Mn2Co2N in Cmmm, No. 65
functional: LDA
remark: doubtful: it includes the strain energy of another functional's geometry
heat of formation: -0.19 eV per atom

NaCoF4 in Cmmm, No. 65, -1.5% biaxial strain in the (001) plane
functional: LDA+U
largest local magnetic moment (spin contribution): 3.213 μ_B